Simulation summary

GGA-PBEsol run on tetragonal TaAl3 (space group I4/mmm), tI8 D0₂₂, stretched along [100] under uniaxial stress (remark: the same calculation in r2SCAN missed its lab check; in r2SCAN an instability sets in before the peak) finished: ideal tensile strength (ITS, first local maximum in true stress) = 20.6 GPa
RPBE run on hexagonal Co (space group P63/mmc), constant hydrostatic P = −2 GPa, tension ∥ [0001], other σij relaxed, σ and ε referenced to the state under P alone (remark: not checked against measurements; in PBEsol an instability sets in before the peak) finished: ideal tensile strength (ITS, first local maximum in true stress) = 30.4 GPa, engineering tensile strain at peak stress = 25 %
RPBE run on Ru (space group P63/mmc), ordered alloy formed by replacing 1 out of every 16 Ru atoms with As, cell formula Ru15As, SG P-6m2, charge 0, tensile axis [0001], other σij = 0 (remark: not checked against measurements; earlier instabilities weren't tested; the pure host has one before its peak) finished: ideal tensile strength (ITS, first local maximum in true stress) = 29.9 GPa, engineering tensile strain at peak stress = 11.2 %, Δσ_ideal/σ_ideal(pure host) = -25.0 %
RPBE run on tetragonal CuAl2 (space group I4/mcm), C16-type structure, tensile axis [110], uniaxial stress state (remark: the same calculation in r2SCAN missed its lab check; the functionals may not fail in the same way; in r2SCAN an instability sets in before the peak) finished: ideal tensile strength (ITS, first local maximum in true stress) = 11.2 GPa
HSE06 on r²SCAN geometries run on cubic ZnSe (space group F-43m), tensile axis ∥ [111], all other σij = 0 (remark: the same calculation in r2SCAN missed its lab check) finished: estimated ideal tensile strength σ_ideal at the r2SCAN peak-stress strain = 9.60 GPa
r²SCAN run on interstitial C at the Σ5 (310)[001] symmetric tilt grain boundary in fcc Cu, GB coverage: 1 C/(0.20 nm²), loading: tension along the GB normal, T: 0 K, lateral lattice: fixed, bicrystal: 40 sites, min. width: 3.6 Å, GB spacing: 12 Å (remark: not checked against measurements; usually a few % past an instability) finished: theoretical tensile strength from the maximum of the normal stress–strain curve = 15.6 GPa